Computed values

Compound  Case  Functional  Result
H-capped Si(110) (one H per first-layer Si) functionalized with 0.8 F per nm² by displacement of H  recoil ejection of F from the surface, kick along the outward normal to the F atom, which has 1 F-Si bond to the surface and is outermost, 1.25 nm² cell at 0 K, one trajectory after a recoil of 7.016 eV  r2SCAN molecular dynamics  ΔE_pot at 6.61 fs 1.31 eV; ΔE_pot at 14.26 fs 2.85 eV; ΔE_pot at 23.14 fs 3.97 eV; ΔE_pot at 33.64 fs 4.80 eV; ΔE_pot at 45.64 fs 5.37 eV; ΔE_pot at 60.64 fs 5.66 eV
reconstructed bare m-HfO2 (001) doped with S on O sites (2.8 nm⁻²)  recoil ejection of S from the surface, kick along the outward normal to the S atom, which has 2 S-Hf bonds to the surface and is outermost, 1.06 nm² cell at 0 K, one trajectory after a recoil of 8.662 eV  r2SCAN molecular dynamics  ΔE_pot at 7.59 fs 0.93 eV; ΔE_pot at 15.97 fs 2.91 eV; ΔE_pot at 24.22 fs 4.63 eV; ΔE_pot at 36.74 fs 6.27 eV; ΔE_pot at 53.17 fs 7.07 eV; ΔE_pot at 71.17 fs 7.52 eV
initially bare Al(110), then modified (added Cl: 6.7 per nm²)  recoil ejection of Al from the surface, kick along the outward normal to the Al atom, which has 7 Al-Al and 2 Al-Cl bonds to the surface and lies 2.08 Å below the highest atom, 0.90 nm² cell at 0 K, one trajectory after a recoil of 8.192 eV  r2SCAN molecular dynamics  ΔE_pot at 143.04 fs 5.88 eV; ΔE_pot at 162.52 fs 5.14 eV; ΔE_pot at 188.38 fs 6.09 eV